formula, case, theory, remark, "Nb d-band center (minority spin, in the conduction band) relative to the valence band maximum [eV]", lower edge of the minority-spin Nb d resonance in the conduction band relative to the valence band maximum [eV], upper band edge of the Nb d level (minority spin) in the CB above the VB edge [eV], filling of the minority-spin CB level with Nb d character [%], Nb-projected weight of the minority-spin Nb d level within the conduction band [%]
rutile GeO2 (P42/mnm) with Nb on 4.17% of the Ge sites (1.5×10²¹ cm⁻³), "periodic array of neutral dopants, at the undoped r2SCAN lattice, no spin-orbit coupling", r2SCAN meta-GGA, not checked against measurements, 4.44, 4.14, 4.71, 0.0, 67